## RhScGe (P-62m), DFT-r2SCAN optimised crystal structure
HSE06 + Boltzmann transport with a constant mean free path results
remark: the same calculation in r2SCAN missed its lab check; the mean Hall coefficient's sign depends on the scattering that is assumed; so anisotropic that a polycrystal's value can lie far from the mean
295 K ordinary Hall coeff. (low field, B along a, − for electrons, + for holes): 10.1 ×10⁻¹⁰ m³/C
R_H (ordinary, B → 0, B ∥ c, T = 295 K, negative if electron-like): 21.2 ×10⁻¹⁰ m³/C
ordinary R_H at 295 K (low-field limit, directional average, negative if electron-like): 13.8 ×10⁻¹⁰ m³/C

## the reaction SiCl3I* → SiCl3* + I* on Si-terminated C49-TiSi2(021) (axes a < c < b)
harmonic transition-state theory on r2SCAN+rVV10//rev-vdW-DF2 results
remark: the same calculation in rev-vdW-DF2 missed its lab check on barriers
log10 k_fwd (s⁻¹) at 200 °C: 10.2
log10 k_fwd (s⁻¹) at 300 °C: 10.7
log10 k_fwd (s⁻¹) at 400 °C: 11.0
log10(k_rev/s⁻¹) at 300 °C, per site at unit coverages: -3.5
log10 of the reaction probability per gas-surface collision at 300 °C: -2.7

## the aqueous reaction HCl + SiF3(N(SiH3)2) → SiF3Cl + SiH3(NHSiH3), undissociated molecules at 1 mol/L in pure water, no explicit solvent
ωB97M-V/SMD//B3LYP-D4 results
remark: checked against only a few measurements
Gibbs free energy of reaction at 25 °C: -6.5 kJ/mol
Δ_rE (electronic): -0.8 kJ/mol

## AlN(10-10) with 1 ML NH2 atop surface Al and 1 ML H atop surface N (one per site), band of the N-C stretch of CH2 bonded to C and N (mixed with the N-C stretch of CH3 bonded to N; skeletal bend at Hf bonded to five N; one mode per cell) at the reacting site after the step N-H* + Hf(NEtMe)4 → N-Hf(NEtMe)3* + HNEtMe, simulation cell of 0.9 nm²
r2SCAN+rVV10 results
remark: noisy force constants; the product may have lower forms
longitudinal interatomic force constant (Cartesian IFC) of the bond: 18.6 eV/Å²
contrib. of named motion to band: 27 %

## amorphous HfO2 with 6.7 OH/nm², reaction [CH3S]* + Hf(NMe2)4 → NMe2* + [CH3S]Hf(NMe2)3 (Hf(NMe2)4 = tetrakis(dimethylamido)hafnium) at a full inhibitor layer of methanethiol (bound by MeSH + OH* → CH3S* + H2O; 3.3 per nm²), less one molecule per cell,, supercell area of 1.19 nm²
HSE06-D3(BJ)//r2SCAN+rVV10 results
remark: not checked against measurements; from a constrained structure, not a true saddle; one patch of a glass that a learned potential made; the products lie above the transition state
ΔE‡ relative to the separated reactants: -0.77 eV

## van der Waals stack of 4 WS2 monolayers in the order AbA, BcB, CaC, BcB, stacking listed bottom to top, anions in uppercase
r2SCAN+rVV10 results
remark: not checked against measurements
binding energy per pair of adjacent layers: 22.20 meV/Å²

## the reactant complex of the gas-phase ligand exchange Ni(acac)2 + BH3 → NiH(acac) + BH2OC(CH3)(CHC(CH3)(O)), triplet; acac: acetylacetonate
PW6B95-D3(BJ)//ωB97X-D3(BJ) results
remark: not checked against measurements; a ground state's spin is unsure
ΔH_298 with respect to the isolated reactants: -96.4 kJ/mol

## breaking of the In-P bond in a cluster model of InP, In(OH)2(H2O)-PH2, on reaction with HF in the aqueous phase, no further explicit waters, etchant at 1 mol/L, a path on which the metal first binds the new group
ωB97M-V/SMD//B3LYP-D4 results
remark: this method missed its lab check; the change with temperature is unreliable; the metal has fewer neighbors than in many solids, so may react far more easily than its film; the metal may hold too few waters; ωB97M-V's barriers on metals are below measured ones
activation free energy at 80 °C (largest rise from the reactants or any earlier minimum, on or off the pathway): 105.4 kJ/mol
log10(k_Eyring/s⁻¹) per bond at 80 °C with 1 mol/L etchant: -2.7

## oxygen vacancy near the a-HfO2/a-SiO2 interface, at a depth of 3.1 Å in amorphous SiO2 from interface 1, 2-fold coordinated by Si
HSE results
remark: one site in one model
total spin magnetic moment (q = 0): 0.00 Bohr magnetons
minimum Si–Si distance across the vacancy (q = 0): 2.58 Å

## amorphous SiO2 with 4.1 OH per nm², reaction O-H* + Hf(NMe2)4 → O-Hf(NMe2)3* + HNMe2 (Hf(NMe2)4 = tetrakis(dimethylamido)hafnium) at a full inhibitor layer of trimethoxy(phenyl)silane (bound by SiPh(OMe)3 + H* → SiC8H11O2* + CH4O; 2.1 per nm²), less one molecule per cell,, 1.45 nm² cell, gas at 10 Pa
transition-state theory on r2SCAN+rVV10 results
remark: not checked against measurements; a higher saddle may lie on the way; an unconfirmed saddle; one patch of a glass that a learned potential made; the reference layer relaxed to a lower form; the slab has a lower form; with estimated vibrations
Arrhenius E_a of the reaction from the adsorbed state at 250 °C: 0.15 eV
log10(ν / s⁻¹) of the reaction out of the adsorbed state at 250 °C: 10.8
lg(k/s⁻¹) for the reaction starting from the adsorbed state, 250 °C: 9.3
lg(k_rev/s⁻¹), T = 250 °C: -0.9
log10 of the reaction probability at 250 °C: -1.2

## ZnTe (F-43m), Ni interstitial defect
r2SCAN+rVV10 results
Bader charge of the Ni atom in charge state +1: 0.18 e
Bader charge of the Ni atom in charge state 0: -0.05 e

## ZrN (Fm-3m), randomly located nitrogen vacancy defects (V_N), defect-to-lattice-site ratio 12.0:100, corresponding to 24% of the nitrogen positions
LDA on PBEsol geometries results
Fermi-level DOS per atom: 0.41 states/(eV atom)